DFT results

C (carbon) [#227], germanium-oxygen pair (Ge_C–O_C), charge -1, spin 1/2, about C1 symmetry, nucleus: C with 3 C at 1.47 to 1.55 Å and 1 Ge at 2.24 Å, 2.94 Å from the atom with the most spin | HSE06 | isotropic ¹³C hyperfine coupling a 30.2 MHz | axial ¹³C hyperfine coupling b (A∥ = a + 2b) 4.90 MHz | net spin on the atom (in its Voronoi cell) 0.040 electrons | net s spin on the atom (in its PAW sphere) 0.005 electrons | net p spin on the atom (in its PAW sphere) 0.025 electrons
4H-silicon carbide [#186], pair made of a substitutional vanadium impurity at the silicon site and the carbon self-interstitial, 4H polytype, charge +2, spin 1/2, on the quasi-cubic site of Si, about Cs symmetry, nucleus: C with 3 Si at 1.86 to 1.91 Å and 1 V at 1.89 Å, 1.89 Å from the atom with the most spin, mean of 2 alike | HSE06 | isotropic ¹³C hyperfine coupling a -7.04 MHz | axial ¹³C hyperfine coupling b (A∥ = a + 2b) 4.88 MHz | net spin on the atom (in its Voronoi cell) 0.024 electrons | net s spin on the atom (in its PAW sphere) -0.001 electrons | net p spin on the atom (in its PAW sphere) 0.007 electrons